Calculated properties

orthorhombic ZrSi2 in Cmcm, orthorhombic, 0.2 at.% excess Zr by RPBE + transition-state theory with r2SCAN vibrations (remark: the same calculation in r2SCAN missed its lab check on diffusion in compounds; a lower path may exist) => Arrhenius activation energy at 300 °C of the net-transport (not tracer) diffusivity of Zr (along b) 2.21 eV, log10 of the net-transport (not tracer) diffusivity of Zr in cm²/s at 100 °C (along b) -38.4, log10 of the net-transport (not tracer) diffusivity of Zr in cm²/s at 300 °C (along b) -27.9, log10 of the net-transport (not tracer) diffusivity of Zr in cm²/s at 400 °C (along b) -25.0
orthorhombic ZrSi in Cmcm, orthorhombic, stoichiometric crystal by r2SCAN + transition-state theory with r2SCAN vibrations (remark: this method missed its lab check on diffusion in compounds; a lower path may exist) => Arrhenius activation energy at 300 °C of the net-transport (not tracer) diffusivity of Zr (along b) 6.78 eV, log10 of the net-transport (not tracer) diffusivity of Zr in cm²/s at 100 °C (along b) -90.4, log10 of the net-transport (not tracer) diffusivity of Zr in cm²/s at 300 °C (along b) -58.5, log10 of the net-transport (not tracer) diffusivity of Zr in cm²/s at 400 °C (along b) -49.6, prefactor of the net-transport (not tracer) diffusivity of Zr (along b) 10 cm²/s, activation volume of the net-transport (not tracer) diffusivity of Zr (along b) 2.04 atomic volumes